Calculated properties

Crystal & Symmetry & Case & Functional & Remark & Result \\
\hline
W3SnS4Se4 & Pm, No. 6 & sulfur-site phosphorus (site 1 of 4), 1-in-8 replacement & PET-OMAD-S (machine-learned potential) & doubtful: it includes the strain energy of another functional's geometry & substitution energy 1.33 eV \\
MgMoF6 & R-3, No. 148 & neutral argon interstitial, 32-atom supercell, elemental reference states & DFT (PBEsol) & - & formation energy 0.77 eV \\